Calculated properties

We ran DFT-r2SCAN on Co3Ir in Pm-3m and found that its field gradient Vzz (Co) is 0.62 ×10²¹ V/m², its field gradient's asymmetry (Co) is 0.00, its quadrupole coupling size (Co) is 6.30 MHz, its highest NQR line (Co) is 1.35 MHz and its field gradient Vzz (Ir) is 0.00 ×10²¹ V/m².
We ran DFT-r2SCAN on tetragonal LaCu2Ga2 in P4/nmm, no. 129 and found that its unscreened plasma energy of free electrons is 4.97 eV, its least unscreened plasma energy over polarisations is 4.30 eV, its lowest plasmon is 13.30 eV, its plasmonic quality −ε1/ε2 at 633 nm is 0.47, its sunlight absorbed by an opaque piece is 36 % and its daylight through a 10 nm film is 33 %.
We ran DFT-r2SCAN on Mo3Co3N in Fd-3m and found that its states at the Fermi level is 0.64 per eV per atom.
When cubic La3Rh3Te4 in I-43d, no. 220 is calculated with DFT-r2SCAN, the colour CIELAB (L*) is 68, the colour CIELAB (a*) is 7, the colour CIELAB (b*) is 2 and the colour CIELAB (C*) is 7.
We ran r2SCAN+rVV10 on rhombohedral YbBiBr6 in R3, no. 146 and found that its electron density of states mass is 13 m_e, its effective density of conduction states at 300 K is 1.1e+21 per cm³, its distance to the next conduction band of its spin is 3.65 eV, its hole mass is 2.3 m_e, its hole density of states mass is 6.2 m_e and its effective density of valence states at 300 K is 3.9e+20 per cm³.
We ran DFT-r2SCAN on orthorhombic Y2Mg3Co2 in Cmmm, no. 65 and found that its elastic constant (C11) is 89.1 GPa, its elastic constant (C12) is 29.4 GPa, its elastic constant (C13) is 40.5 GPa, its elastic constant (C22) is 83.0 GPa, its elastic constant (C23) is 36.3 GPa and its elastic constant (C33) is 77.5 GPa.
We ran DFT-r2SCAN on monoclinic Sc3Zn2In4 in C2/m, no. 12 and found that its wavelength (dip in reflectance) is 470 nm and its reflectance (dip in reflectance) is 47 %.
When V2Se3 in P21/m is calculated with DFT-r2SCAN, the elastic constant (C11) is 109 GPa, the elastic constant (C12) is 35.7 GPa, the elastic constant (C13) is 35.4 GPa, the elastic constant (C22) is 132 GPa, the elastic constant (C23) is 39.9 GPa and the elastic constant (C33) is 104 GPa.
When monoclinic Sc4Ni3Cu2 in C2/m, no. 12 is calculated with DFT-r2SCAN, the plasma frequency is 3.67 eV, the rms Fermi velocity is 3.37 ×10⁵ m/s, the resistivity times mean free path is 13.4 ×10⁻¹⁶ Ω m², the lowest plasma frequency is 3.23 eV, the highest plasma frequency is 3.95 eV and the resistivity times mean free path along best axis is 11.4 ×10⁻¹⁶ Ω m².
When PbFeCr2F8 in P-1 is calculated with r2SCAN+U, the other spins edge below the valence band top is 2.32 eV and the other spins edge above the conduction band bottom is 0.15 eV.
When orthorhombic Zr4BN in Imma, no. 74 is calculated with DFT-r2SCAN, the resistivity times mean free path along worst axis is 30.0 ×10⁻¹⁶ Ω m².
We ran DFT-r2SCAN on tetragonal La2Ir4Ga3Sb in P-4m2, no. 115 and found that its plasma frequency is 3.46 eV, its rms Fermi velocity is 4.56 ×10⁵ m/s, its resistivity times mean free path is 20.8 ×10⁻¹⁶ Ω m², its lowest plasma frequency is 1.95 eV, its highest plasma frequency is 4.01 eV and its resistivity times mean free path along best axis is 15.9 ×10⁻¹⁶ Ω m².
We ran r2SCAN+rVV10 on cubic GdPtBi in F-43m, no. 216 and found that its interband ε2 (0.5 eV) is 11, its interband ε2 (0.75 eV) is 11, its interband ε2 (1 eV) is 11, its interband ε2 (1.25 eV) is 11, its interband ε2 (1.5 eV) is 14 and its interband ε2 (2 eV) is 19.
We ran DFT-r2SCAN on cubic LaAg2In in Fm-3m, no. 225 and found that its permittivity at 633 nm (ε1) is -10 and its permittivity at 633 nm (ε2) is 13.
We ran DFT-r2SCAN on EuIn in P4/mmm and found that its net moment is 0.00 μB/atom.
When NiPtGa in P63/mmc is calculated with DFT-r2SCAN, the nearest neighbours (Ni–Ga) is 2.37 Å and the nearest neighbours (Pt–Pt) is 2.71 Å.
We ran r2SCAN+U on rhombohedral CaNiPd3O8 in R-3m, no. 166 and found that its bulk over shear modulus is 1.83, its longitudinal sound speed is 5.34 km/s, its transverse sound speed is 3.00 km/s, its mean sound speed is 3.34 km/s, its Debye temperature is 419 K and its minimum lattice thermal conductivity is 1.1 W/(m K).
When SrYBi in I4/mmm is calculated with r2SCAN+rVV10, the states at the Fermi level per eV per atom of its element (Sr 4d) is 0.41, the states at the Fermi level per eV per atom of its element (Y 4d) is 0.95, the states at the Fermi level per eV per atom of its element (Bi 6s) is 0.010 and the states at the Fermi level per eV per atom of its element (Bi 6p) is 0.069.
When rhombohedral Sc2Te3 in R-3c, no. 167 is calculated with r2SCAN+rVV10, the electron mass (in the ab plane) is 0.78 m_e and the electron mass (along c) is 2.1 m_e.
We ran r2SCAN+rVV10 on rhombohedral TlTmS2 in R-3m, no. 166 and found that its electron density of states mass is 1.9 m_e, its effective density of conduction states at 300 K is 6.7e+19 per cm³, its distance to the next conduction band is 0.37 eV, its hole mass is 0.36 m_e, its hole density of states mass is 0.42 m_e and its effective density of valence states at 300 K is 6.9e+18 per cm³.
When tetragonal VWMn2 in P4/mmm, no. 123 is calculated with DFT-r2SCAN, the mean Bader charge (V) is 0.66 e, the mean Bader charge (W) is -0.14 e and the mean Bader charge (Mn) is -0.26 e.
We ran DFT-r2SCAN on monoclinic Ir3PdSi4 in Pm, no. 6 and found that its nearest neighbours (Ir–Si) is 2.39 Å and its nearest neighbours (Pd–Si) is 2.43 Å.
When tetragonal Ba2Zn5Si3 in P4mm, no. 99 is calculated with DFT-r2SCAN, the resistivity times mean free path along worst axis is 59.1 ×10⁻¹⁶ Ω m².
When monoclinic AgSb4 in P2_1/c, no. 14 is calculated with r2SCAN+rVV10, the plasma frequency is 3.04 eV, the rms Fermi velocity is 5.61 ×10⁵ m/s, the resistivity times mean free path is 31.9 ×10⁻¹⁶ Ω m², the lowest plasma frequency is 2.78 eV, the highest plasma frequency is 3.38 eV and the resistivity times mean free path along best axis is 25.1 ×10⁻¹⁶ Ω m².